tetragonal RbNaF2 (110) surface (P4/mmm), film 7.9 angstroms in thickness by HSE06@PBE → theoretical band gap 6.33 eV
HfZrCl8 (P2) by PBE+D3(BJ) → maximum zone-centre vibrational frequency of the computational cell 393.4 cm^-1, enthalpy of mixing ΔH_mix from the P2/c end members HfCl4 and ZrCl4 -0.125 meV atom⁻¹